We ran r2SCAN + SOC on CaCuScSeS2 (space group Cmcm, No. 63) and found that its valence-band spin-splitting energy is 0.00 meV, its spin-splitting parameter α of the valence band is 0.00 eV Å, its conduction-electron spin splitting is 0.00 meV and its spin-splitting parameter α of the conduction band is 0.00 eV Å. When Ag2TiI6O18 (space group R-3, No. 148) is calculated with r2SCAN + SOC, the valence-band spin-splitting energy is 0.00 meV, the spin-splitting parameter α of the valence band is 0.00 eV Å, the conduction-electron spin splitting is 0.00 meV and the spin-splitting parameter α of the conduction band is 0.00 eV Å. When TiSnTe6 (space group C2/m) is calculated with r2SCAN + SOC, the valence-band spin-splitting energy is 0.00 meV, the spin-splitting parameter α of the valence band is 0.00 eV Å, the conduction-electron spin splitting is 0.00 meV and the spin-splitting parameter α of the conduction band is 0.00 eV Å. When Bi2ScO4F (space group P4/mmm, No. 123) is calculated with r2SCAN + SOC, the valence-band spin-splitting energy is 0.00 meV, the spin-splitting parameter α of the valence band is 0.00 eV Å, the conduction-electron spin splitting is 0.00 meV and the spin-splitting parameter α of the conduction band is 0.00 eV Å.